First-principles data

With r2SCAN meta-GGA, we obtain for 3R-WS<sub>2</sub> (R3m, No. 160) (remark: doubtful: it includes the strain energy of another functional's geometry) an E − E_2H of 1.90 meV/atom.